Computed values

Task: estimate the harmonic transition-state theory on RPBE//rev-vdW-DF2 result for Mo(CO)₃* → Mo(CO)₂* + CO* on Si-terminated Mo₅Si₃(110) (remark: the saddle has no imaginary mode on a rigid slab; the barrier may be too low, as DFT didn't follow the whole path).
Answer: log₁₀ of the forward rate constant k_f (s⁻¹) at 200 °C -2.0, log₁₀ of the forward rate constant k_f (s⁻¹) at 300 °C 0.7, log₁₀ of the forward rate constant k_f (s⁻¹) at 400 °C 2.6 and log₁₀(k_−1/s⁻¹), reverse step, per site with θ = 1 for each reacting adsorbate, T = 300 °C 0.1

Q: What does harmonic transition-state theory on RPBE//rev-vdW-DF2 give for the breakup of surface-bound Ir(CH₂CHCH₂)₃ into adsorbed Ir(CH₂CHCH₂)₂ and CH₂CHCH₂ fragments on the (111) face of iridium already carrying 3.7 CH₃C per square nanometer (surface cell area 1.61 nm²) (remark: the reactant is unbound in this method, so this means little)?
A: The log₁₀ of the forward rate constant k_f (s⁻¹) at 200 °C is -1.1, the log₁₀ of the forward rate constant k_f (s⁻¹) at 300 °C is 1.4 and the log₁₀ of the forward rate constant k_f (s⁻¹) at 400 °C is 3.2.

Q: What does harmonic transition-state theory on r2SCAN+rVV10//rev-vdW-DF2 give for SiI₂CH₃* dissociation into CH₃* and SiI₂* on the Si/Ti-terminated Ti₅Si₃(0001) surface (remark: the same calculation in rev-vdW-DF2 missed its lab check on barriers; run without spin, with rev-vdW-DF2's change with spin added; the program warned about an electronic state)?
A: The log₁₀ of the forward rate constant k_f (s⁻¹) at 200 °C is -4.7, the log₁₀ of the forward rate constant k_f (s⁻¹) at 300 °C is -1.5, the log₁₀ of the forward rate constant k_f (s⁻¹) at 400 °C is 0.7 and the log₁₀(k_−1/s⁻¹), reverse step, per site with θ = 1 for each reacting adsorbate, T = 300 °C is -6.3.

Task: estimate the harmonic transition-state theory on rev-vdW-DF2 result for the reaction Co(iPr-amd)2* → Co(iPr-amd)* + iPr-amd* on Si-terminated CoSi2(111) precovered with 6.1 H per nm² (1.49 nm² cell, iPr-amd: N,N'-diisopropylacetamidinate) (remark: this method missed its lab check on clean surfaces' barriers; the barrier may be far too high, as the path may not begin at the reactant's lowest pose; a lower path may have been missed; may be too fast, as any rise to the separated fragments isn't counted).
Answer: log₁₀ of the forward rate constant k_f (s⁻¹) at 200 °C 5.1, log₁₀ of the forward rate constant k_f (s⁻¹) at 300 °C 6.3 and log₁₀ of the forward rate constant k_f (s⁻¹) at 400 °C 7.1

Q: What does harmonic transition-state theory on RPBE//rev-vdW-DF2 give for the reaction NiCp(NO)* → Ni(Cp)* + NO* on Al-terminated Ni2Al3(10-11) (remark: it probably has a faster way to split; only an estimate, as no saddle converged; further bonds break past the saddle)?
A: The log₁₀ of the forward rate constant k_f (s⁻¹) at 200 °C is 8.9, the log₁₀ of the forward rate constant k_f (s⁻¹) at 300 °C is 9.6, the log₁₀ of the forward rate constant k_f (s⁻¹) at 400 °C is 10.0, the log₁₀(k_−1/s⁻¹), reverse step, per site with θ = 1 for each reacting adsorbate, T = 300 °C is -9.8 and the reactive sticking coefficient at 300 °C (log10) is 0.0.

Q: What does harmonic transition-state theory on optB88-vdW//rev-vdW-DF2 give for the reaction Ru(tmm)(CO)3* → Ru(tmm)(CO)2* + CO* on Al-terminated RuAl(100) precovered with 1.9 tmm per nm² (1.61 nm² cell, tmm: trimethylenemethane) (remark: the same calculation in rev-vdW-DF2 missed its lab check on clean surfaces' barriers; may be too fast, as any rise to the separated fragments isn't counted)?
A: The log₁₀ of the forward rate constant k_f (s⁻¹) at 200 °C is 9.6, the log₁₀ of the forward rate constant k_f (s⁻¹) at 300 °C is 10.2, the log₁₀ of the forward rate constant k_f (s⁻¹) at 400 °C is 10.6 and the common logarithm of the reaction probability per surface collision from the gas phase at 300 °C, layer blocking not included is 0.0.

Task: estimate the harmonic transition-state theory on optB88-vdW//rev-vdW-DF2 result for the dissociation of cyclo[CH₂CH₂CH₂CHCH₂CH₂CHCH]* into COD* and H* on the Rh(100) surface (cod: 1,5-cyclooctadiene) (remark: the same calculation in rev-vdW-DF2 missed its lab check on barriers).
Answer: log₁₀ of the forward rate constant k_f (s⁻¹) at 200 °C 9.1, log₁₀ of the forward rate constant k_f (s⁻¹) at 300 °C 9.8, log₁₀ of the forward rate constant k_f (s⁻¹) at 400 °C 10.4 and log₁₀(k_−1/s⁻¹), reverse step, per site with θ = 1 for each reacting adsorbate, T = 300 °C 5.9

Q: What does harmonic transition-state theory on optB88-vdW//rev-vdW-DF2 give for BH₃* + Cl* → BH₂* + HCl* on Mo(321) predosed to 7.2 Cl per nm² (surface cell area 1.11 nm²) (remark: the same calculation in rev-vdW-DF2 missed its lab check on clean surfaces' barriers; the layer rearranges into a higher form than its reference, and a lower one may exist)?
A: The 200 °C forward rate constant per site at unit coverages, log10(k/s⁻¹) is -8.8, the 300 °C forward rate constant per site at unit coverages, log10(k/s⁻¹) is -4.8, the 400 °C forward rate constant per site at unit coverages, log10(k/s⁻¹) is -2.0 and the log₁₀(k_−1/s⁻¹), reverse step, per site with θ = 1 for each reacting adsorbate, T = 300 °C is 5.9.

Task: estimate the harmonic transition-state theory on optB88-vdW//rev-vdW-DF2 result for the reaction chd* → cyclo[CH2CHCHCHCHCH]* + H* on Ru(0001) precovered with 1.3 dmpd per nm² (1.59 nm² cell, chd: 1,3-cyclohexadiene, dmpd: 2,4-dimethylpentadienyl) (remark: the same calculation in rev-vdW-DF2 missed its lab check on clean surfaces' barriers; may be too fast, as any rise to the separated fragments isn't counted).
Answer: log₁₀ of the forward rate constant k_f (s⁻¹) at 200 °C 11.7, log₁₀ of the forward rate constant k_f (s⁻¹) at 300 °C 11.9 and log₁₀ of the forward rate constant k_f (s⁻¹) at 400 °C 12.0

Task: estimate the harmonic transition-state theory on rev-vdW-DF2 result for the reaction Hf(cyclo[CCHCHCHCH])Cp(NH)* → Hf(cyclo[CCHCHCHCH])(NH)* + (Cp)* on Hf/N-terminated HfN(100) (remark: this method missed its lab check on barriers).
Answer: log₁₀ of the forward rate constant k_f (s⁻¹) at 200 °C 3.1, log₁₀ of the forward rate constant k_f (s⁻¹) at 300 °C 4.8, log₁₀ of the forward rate constant k_f (s⁻¹) at 400 °C 5.9 and log₁₀(k_−1/s⁻¹), reverse step, per site with θ = 1 for each reacting adsorbate, T = 300 °C 9.5

Task: estimate the harmonic transition-state theory on RPBE//rev-vdW-DF2 result for the reaction CNH2* → NH2* + C* on Sc/Si-terminated ScSi(010) (axes c < a < b).
Answer: log₁₀ of the forward rate constant k_f (s⁻¹) at 200 °C 6.4, log₁₀ of the forward rate constant k_f (s⁻¹) at 300 °C 7.7, log₁₀ of the forward rate constant k_f (s⁻¹) at 400 °C 8.6 and log₁₀(k_−1/s⁻¹), reverse step, per site with θ = 1 for each reacting adsorbate, T = 300 °C -0.3

Task: estimate the harmonic transition-state theory on optB88-vdW//rev-vdW-DF2 result for MoO₂Br₂* → MoOBr₂* + O* on the Si-terminated tetragonal MoSi₂(112) surface with 4.0 N(CH₃)₂/nm² preadsorbed (surface cell area 1.24 nm²) (remark: the same calculation in rev-vdW-DF2 missed its lab check on clean surfaces' barriers; the surface itself rearranges; may be too fast, as any rise to the separated fragments isn't counted).
Answer: log₁₀ of the forward rate constant k_f (s⁻¹) at 200 °C 9.7, log₁₀ of the forward rate constant k_f (s⁻¹) at 300 °C 10.3 and log₁₀ of the forward rate constant k_f (s⁻¹) at 400 °C 10.7

Q: What does harmonic transition-state theory on RPBE//rev-vdW-DF2 give for the reaction Si2H6* → 2 SiH3* on Co/Si-terminated CoSi(100) precovered with 1.9 (EtCp) per nm² (surface cell area 1.56 nm²) (remark: it may split as it lands; the barrier may be too high, as the path starts above the reactants' lowest state; a lower path, on which other bonds change too, may exist)?
A: The log₁₀ of the forward rate constant k_f (s⁻¹) at 200 °C is 2.1, the log₁₀ of the forward rate constant k_f (s⁻¹) at 300 °C is 4.0 and the log₁₀ of the forward rate constant k_f (s⁻¹) at 400 °C is 5.2.

Q: What does harmonic transition-state theory on r2SCAN+rVV10//rev-vdW-DF2 give for Al(CH₃)ClI* → Al(CH₃)I* + Cl* on η2-CuAl(001) (Al/Cu-terminated, axis convention b < c < a) (remark: the same calculation in rev-vdW-DF2 missed its lab check on barriers)?
A: The log₁₀ of the forward rate constant k_f (s⁻¹) at 200 °C is 7.6, the log₁₀ of the forward rate constant k_f (s⁻¹) at 300 °C is 8.6, the log₁₀ of the forward rate constant k_f (s⁻¹) at 400 °C is 9.2, the log₁₀(k_−1/s⁻¹), reverse step, per site with θ = 1 for each reacting adsorbate, T = 300 °C is 11.1 and the reactive sticking coefficient at 300 °C (log10) is 0.0.

Task: estimate the harmonic transition-state theory on r2SCAN+rVV10//rev-vdW-DF2 result for the reaction Nb(CH3)3Cl2* → Nb(CH3)3Cl* + Cl* on Si-terminated NbSi2(10-12) precovered with 13.7 Si per nm² (1.53 nm² cell) (remark: the same calculation in rev-vdW-DF2 missed its lab check on clean surfaces' barriers; an adsorbed state may be short-lived; a ligand has nearly left the adsorbed molecule; the layer has a lower arrangement that the search missed; the barrier may be too high, as the path starts above the reactants' lowest state; may be too fast, as any rise to the separated fragments isn't counted).
Answer: log₁₀ of the forward rate constant k_f (s⁻¹) at 200 °C 2.5, log₁₀ of the forward rate constant k_f (s⁻¹) at 300 °C 4.1 and log₁₀ of the forward rate constant k_f (s⁻¹) at 400 °C 5.2

Q: What does harmonic transition-state theory on RPBE//rev-vdW-DF2 give for the reaction Ni(CH2CHCH2)2* → Ni(CH2CHCH2)* + CH2CHCH2* on Ni-terminated δ-Ni2Si(100) (axes b < a < c) precovered with 2.9 CH2CHCH2 per nm² (surface cell area 1.05 nm²) (remark: the saddle has no imaginary mode on a rigid slab; may be too fast, as any rise to the separated fragments isn't counted; the reactant is unbound in this method, so this means little)?
A: The log₁₀ of the forward rate constant k_f (s⁻¹) at 200 °C is 2.3, the log₁₀ of the forward rate constant k_f (s⁻¹) at 300 °C is 4.2 and the log₁₀ of the forward rate constant k_f (s⁻¹) at 400 °C is 5.5.